Q: What does harmonic transition-state theory on RPBE//rev-vdW-DF2 give for OC(O)C(O)O* dissociation to 2 CO2* on Cu(111)?
A: The log10 of the forward rate constant in s⁻¹ (200 °C) is 10.6, the log10 of the forward rate constant in s⁻¹ (300 °C) is 11.3, the log10 of the forward rate constant in s⁻¹ (400 °C) is 11.9 and the log10 of the backward rate constant in s⁻¹ (300 °C, per site at unit coverages) is -10.2.

Task: estimate the harmonic transition-state theory on rev-vdW-DF2 result for the reaction Al(CH3CH(CH2)CH3)(acac)* → Al(acac)* + CH3CH(CH2)CH3* on Al-terminated RuAl(100) (acac: acetylacetonate) (remark: this method missed its lab check on barriers).
Answer: log10 of the forward rate constant in s⁻¹ (200 °C) 1.6, log10 of the forward rate constant in s⁻¹ (300 °C) 3.5, log10 of the forward rate constant in s⁻¹ (400 °C) 4.9 and log10 of the backward rate constant in s⁻¹ (300 °C, per site at unit coverages) 8.9

Q: What does harmonic transition-state theory on RPBE//rev-vdW-DF2 give for *CH3N → *CH3 + *N on NbSi2(10-12) (Si-terminated) (remark: the surface itself rearranges)?
A: The log10 of the forward rate constant in s⁻¹ (200 °C) is -5.7, the log10 of the forward rate constant in s⁻¹ (300 °C) is -2.3, the log10 of the forward rate constant in s⁻¹ (400 °C) is 0.1 and the log10 of the backward rate constant in s⁻¹ (300 °C, per site at unit coverages) is -5.7.

Q: What does harmonic transition-state theory on rev-vdW-DF2 give for the reaction hfac* → CHC(CF3)O* + CF3CO* on Rh(211) (hfac: hexafluoroacetylacetonate) (remark: this method missed its lab check on barriers)?
A: The log10 of the forward rate constant in s⁻¹ (200 °C) is 5.5, the log10 of the forward rate constant in s⁻¹ (300 °C) is 7.0, the log10 of the forward rate constant in s⁻¹ (400 °C) is 8.0 and the log10 of the backward rate constant in s⁻¹ (300 °C, per site at unit coverages) is 5.8.

Q: What does harmonic transition-state theory on optB88-vdW//rev-vdW-DF2 give for cyclo[CCHCH(O)CHCH]* → cyclo[CCCH(O)CHCH]* + H* on Ir(211) (remark: the same calculation in rev-vdW-DF2 missed its lab check on barriers)?
A: The log10 of the forward rate constant in s⁻¹ (200 °C) is 5.6, the log10 of the forward rate constant in s⁻¹ (300 °C) is 7.0, the log10 of the forward rate constant in s⁻¹ (400 °C) is 7.9 and the log10 of the backward rate constant in s⁻¹ (300 °C, per site at unit coverages) is 4.3.

Q: What does harmonic transition-state theory on rev-vdW-DF2 give for *MoO2Cl2 → *MoOCl2 + *O on Mo5Si3(110) (Si-terminated) (remark: this method missed its lab check on barriers; the saddle has no imaginary mode on a rigid slab; the barrier may be too low, as DFT didn't follow the whole path; it probably has a faster way to split)?
A: The log10 of the forward rate constant in s⁻¹ (200 °C) is 10.5, the log10 of the forward rate constant in s⁻¹ (300 °C) is 10.9, the log10 of the forward rate constant in s⁻¹ (400 °C) is 11.2, the log10 of the backward rate constant in s⁻¹ (300 °C, per site at unit coverages) is 2.1 and the log10 of the reaction probability per collision from the gas (300 °C) is 0.0.

Q: What does harmonic transition-state theory on r²SCAN+rVV10//rev-vdW-DF2 give for the splitting of adsorbed SiBr2I into adsorbed SiBr2 and one iodine adatom on the silicon-terminated (210) face of TiSi (axis lengths b < c < a) (remark: the same calculation in rev-vdW-DF2 missed its lab check on barriers; no saddle, as the path falls straight to the products)?
A: The log10 of the forward rate constant in s⁻¹ (200 °C) is 12.3, the log10 of the forward rate constant in s⁻¹ (300 °C) is 12.4, the log10 of the forward rate constant in s⁻¹ (400 °C) is 12.5 and the log10 of the backward rate constant in s⁻¹ (300 °C, per site at unit coverages) is 11.2.

Task: estimate the harmonic transition-state theory on r²SCAN+rVV10//rev-vdW-DF2 result for the decomposition of adsorbed Ta(NH3)Br5 to adsorbed Ta(NH3)Br4 and adsorbed Br on the nitrogen-terminated (10-11) face of ε-TaN (remark: the same calculation in rev-vdW-DF2 missed its lab check on barriers; the saddle is mainly another motion than the bond's breaking).
Answer: log10 of the forward rate constant in s⁻¹ (200 °C) 12.4, log10 of the forward rate constant in s⁻¹ (300 °C) 12.3, log10 of the forward rate constant in s⁻¹ (400 °C) 12.3 and log10 of the backward rate constant in s⁻¹ (300 °C, per site at unit coverages) -20.0

Q: What does harmonic transition-state theory on rev-vdW-DF2 give for the reaction Ti(CH3)2(Cp)* → Ti(CH3)(Cp)* + CH3* on Si-terminated C49-TiSi2(021) (axes a < c < b) (remark: this method missed its lab check on barriers)?
A: The log10 of the forward rate constant in s⁻¹ (200 °C) is 5.5, the log10 of the forward rate constant in s⁻¹ (300 °C) is 6.7, the log10 of the forward rate constant in s⁻¹ (400 °C) is 7.5 and the log10 of the backward rate constant in s⁻¹ (300 °C, per site at unit coverages) is -3.7.

Q: What does harmonic transition-state theory on optB88-vdW//rev-vdW-DF2 give for the dissociation of Al(Me-amd)I2* to Al(Me-amd)I* and I* on Al/Co-terminated CoAl(110) (Me-amd: N,N'-dimethylacetamidinate) (remark: the same calculation in rev-vdW-DF2 missed its lab check on barriers; an adsorbate has partly split)?
A: The log10 of the forward rate constant in s⁻¹ (200 °C) is 11.6, the log10 of the forward rate constant in s⁻¹ (300 °C) is 11.8 and the log10 of the forward rate constant in s⁻¹ (400 °C) is 11.9.

Q: What does harmonic transition-state theory on r²SCAN+rVV10//rev-vdW-DF2 give for CCHCHCC(a) → CHCC(a) + CHC(a) on the molybdenum (110) surface (remark: the same calculation in rev-vdW-DF2 missed its lab check on barriers)?
A: The log10 of the forward rate constant in s⁻¹ (200 °C) is 3.1, the log10 of the forward rate constant in s⁻¹ (300 °C) is 4.9, the log10 of the forward rate constant in s⁻¹ (400 °C) is 6.1 and the log10 of the backward rate constant in s⁻¹ (300 °C, per site at unit coverages) is 0.1.

Q: What does harmonic transition-state theory on RPBE//rev-vdW-DF2 give for Mo(NH3)Cl* decomposition to Mo(NH2)Cl* + H* over Mo/N-terminated β-Mo2N(001)?
A: The log10 of the forward rate constant in s⁻¹ (200 °C) is 3.9, the log10 of the forward rate constant in s⁻¹ (300 °C) is 5.3 and the log10 of the forward rate constant in s⁻¹ (400 °C) is 6.2.